Computed values

According to PET-MAD-S 1.6 (machine-learned potential), Ca2Si3B (R32, rhombohedral) has a bulk modulus of 76 GPa.